{"compound": "Ca5Ge2Bi", "space_group": "I4/mcm", "method": "r2SCAN", "bulk elastic modulus [GPa]": 41}
{"compound": "La1 P1 Ru2 Si1", "space_group": "#107", "method": "r2SCAN", "main component Vzz of the EFG tensor at La [×10²¹ V/m²]": -11.5, "electric field gradient asymmetry η at the lanthanum nucleus": 0.00, "unsigned quadrupole coupling constant (QCC) of La [MHz]": 57.5, "highest NQR transition frequency for La [MHz]": 12.3, "main component Vzz of the EFG tensor at Ru [×10²¹ V/m²]": 2.65, "electric field gradient asymmetry η at the ruthenium nucleus": 0.28}
{"compound": "La4RuSi", "space_group": "C2/c", "method": "r2SCAN", "main component Vzz of the EFG tensor at Ru [×10²¹ V/m²]": 14.6, "electric field gradient asymmetry η at the ruthenium nucleus": 0.15, "unsigned quadrupole coupling constant (QCC) of Ru [MHz]": 162, "highest NQR transition frequency for Ru [MHz]": 48.5, "main component Vzz of the EFG tensor at Si [×10²¹ V/m²]": 2.56, "electric field gradient asymmetry η at the silicon nucleus": 0.37}
{"compound": "Ti5BBi3", "space_group": "P63/mcm", "method": "r2SCAN", "density of states at the Fermi level [per eV per atom]": 0.36}
{"compound": "Ca2 In1 Zn2", "space_group": "#65", "method": "r2SCAN", "N_3d(EF) of Ca in states/(eV·Ca atom)": 0.47, "N_3d(EF) of Zn in states/(eV·Zn atom)": 0.006, "N_5s(EF) of In in states/(eV·In atom)": 0.041, "N_5p(EF) of In in states/(eV·In atom)": 0.57}
{"compound": "Ca1 Pt1 Y1 Zn1", "space_group": "#38", "method": "r2SCAN", "maximum ρλ over the transport axes [×10⁻¹⁶ Ω m²]": 20.2}
{"compound": "Fe5Te4", "space_group": "C2/m", "method": "r2SCAN", "D_calc [g/cc]": 7.21}
{"compound": "Si1 W2", "space_group": "#70", "method": "r2SCAN", "shear modulus [GPa]": 162, "Young's modulus [GPa]": 412, "Poisson's ratio (μ)": 0.27, "D_calc [g/cc]": 15.2, "bulk modulus under hydrostatic loading [GPa]": 300, "A^U": 0.04}
{"compound": "ordered HfAs₀.₂₅P₀.₇₅", "space_group": "#166", "method": "r2SCAN", "bulk elastic modulus [GPa]": 145}
{"compound": "Bi1 In2 Y1", "space_group": "#123", "method": "r²SCAN+rVV10", "imaginary part of the interband dielectric function at 3 eV": 13, "imaginary part of the interband dielectric function at 5 eV": 5.9}
{"compound": "grattarolaite (Fe₃O₃(PO₄))", "space_group": "#160", "method": "r²SCAN+U", "electron occupation of the 3d subshell per iron atom": 5.7, "Fe 3d-band center vs. VBM (occupied states) [eV]": -5.29, "electron occupation of the 3p subshell per phosphorus atom": 1.0, "P 3p-band center vs. VBM (occupied states) [eV]": -5.36, "electron occupation of the 2p subshell per oxygen atom": 5.1, "O 2p-band center vs. VBM (occupied states) [eV]": -2.84}
{"compound": "neodymium diselenide", "space_group": "#129", "method": "r2SCAN", "mean Nd Bader volume [Å3]": 18.9, "mean Se Bader volume [Å3]": 27.7}
{"compound": "Cr8 Cu3 Ga1 Se16", "space_group": "#160", "method": "r2SCAN", "mean net atomic charge of Cu from Bader analysis [e]": 0.50, "mean net atomic charge of Ga from Bader analysis [e]": 1.09, "mean net atomic charge of Cr from Bader analysis [e]": 1.25, "mean net atomic charge of Se from Bader analysis [e]": -0.79}
{"compound": "Rh3 Si2 Y1", "space_group": "#74", "method": "r2SCAN", "remark": "metallic, and in good metals electrons carry most of the heat", "electronic contribution to the thermal conductivity at 300 K (Wiedemann–Franz law) [W/(m·K)]": 32, "K/G": 1.82, "compressional wave velocity [km/s]": 6.38, "shear sound velocity [km/s]": 3.59, "average acoustic velocity [km/s]": 4.00, "T_Debye [K]": 475, "minimum lattice thermal conductivity [W/(m·K)]": 1.2}
{"compound": "α-K₂Hg₃Sn₂S₈", "method": "r²SCAN+rVV10", "electron effective mass me* along the a direction [m_e]": 0.31, "effective mass of electrons along the crystallographic b axis [m_e]": 0.32, "electron m* (∥ c) [m_e]": 0.61}
{"compound": "Co4 Ir3 Ni2", "space_group": "#12", "method": "r2SCAN", "cell volume per atom [Å^3/atom]": 12.1}
{"compound": "In1 Si3 Sr2 Zn4", "space_group": "#115", "method": "r2SCAN", "shear modulus [GPa]": 38.9, "Young's modulus [GPa]": 97.5, "Poisson's ratio (μ)": 0.25, "D_calc [g/cc]": 5.25, "bulk modulus under hydrostatic loading [GPa]": 66.0, "A^U": 0.09}
{"compound": "Sr3NbN3", "space_group": "P63/m", "method": "r2SCAN", "bulk elastic modulus [GPa]": 61}
{"compound": "C₈H₁₈Cl₆N₁₀P₆", "space_group": "#2", "method": "r²SCAN+rVV10", "electron occupation of the 2p subshell per carbon atom": 3.0, "C 2p-band center vs. VBM (occupied states) [eV]": -4.78, "electron occupation of the 1s subshell per hydrogen atom": 0.7, "H 1s-band center vs. VBM (occupied states) [eV]": -4.88, "electron occupation of the 3p subshell per phosphorus atom": 1.5, "P 3p-band center vs. VBM (occupied states) [eV]": -6.51}
{"compound": "Co2 Pd1 Te4", "space_group": "#227", "method": "r2SCAN", "N(EF) with SOC [per eV per atom]": 0.33}
{"compound": "Mo1 Rh7", "space_group": "#225", "method": "r2SCAN", "unscreened Drude plasma energy [eV]": 6.84, "lowest plasmon energy [eV]": 9.38, "plasmonic quality factor −ε1/ε2 at 633 nm": 0.75, "total solar absorptance of an opaque surface [%]": 20, "visible transmittance T_vis at a film thickness of 10 nm [%]": 8, "mean ε2 over 800–2500 nm (interband only, no Drude term)": 105}
{"compound": "Y6MgAg5", "space_group": "Immm", "method": "r2SCAN", "cell volume per atom [Å^3/atom]": 24.3}
{"compound": "C₄H₈Li₂N₈O₁₀", "space_group": "#2", "method": "r²SCAN+rVV10", "electron effective mass me* along the a direction [m_e]": 2.4}
{"compound": "Bi2 Mg2 Pd3", "space_group": "#160", "method": "r2SCAN", "cell volume per atom [Å^3/atom]": 20.1}